When NaPb$_{2}$PuBr$_{8}$ (space group #2) is calculated with r²SCAN+U, the Pu local moment is 4.82 μB.
When Pb$_{4}$CmF$_{11}$ (space group #160) is calculated with r2SCAN, the μ$_{Cm}$ is 6.51 μB.
When Sc$_{4}$GaGeO (space group #63) is calculated with r2SCAN, the Ge local moment is -0.03 μB.
We ran r2SCAN on Ba$_{2}$HgF$_{8}$ (space group #71) and found that its Hg local moment is 0.10 μB.
When MnFe$_{15}$ (space group #221) is calculated with r2SCAN, the Mn local moment is -3.43 μB.
When CsReF$_{6}$ (space group #148) is calculated with r2SCAN, the Re local moment is 0.91 μB.
When Ti$_{3}$CoAl$_{3}$Si$_{2}$ (space group #189) is calculated with r2SCAN, the Ti local moment is 0.45 μB, the Co local moment is 0.60 μB and the Si local moment is -0.03 μB.
When Mg$_{2}$Cr$_{2}$O$_{7}$ (space group #12) is calculated with r²SCAN+U, the Cr local moment is 0.90 μB.